First-principles data

Compound	Symmetry	Method	Remark	Total energy with respect to the F-43m-ordered phase [meV/atom]
InCuPdZr	P4/nmm	PET-OMAD-S (machine-learned potential)	-	6.372
Co6BSnPb	P4/nmm	AM05	doubtful: it includes the strain energy of another functional's geometry	-4.231
CaLaAuGa	P-43m	PBEsol	doubtful	31.17
MoWNbTa	P-43m	HSE12s	doubtful: it includes the strain energy of another functional's geometry	-3.519
SnSiO4	P4122	HSE06	-	32.61
AlIrTcTa	P4/nmm	r²SCAN	-	37.80
LiZrPdAl	P4/nmm	r2SCAN+rVV10	doubtful: it includes the strain energy of another functional's geometry	188.1
RhThAs	P4/nmm	SevenNet-l3i5 (machine-learned potential)	-	679.0
GaCoRuZr	P4/nmm	MACE-MPA-0 (machine-learned potential)	-	-8.499
LiKSeO4	I-4m2	PBEsol	doubtful: a missing or small moment may come from starting with too little spin, or none	652.0
ZrNH	P4/nmm	PBEsol	-	175.2
CoIrZrMg	P4/nmm	PBEsol	doubtful	25.00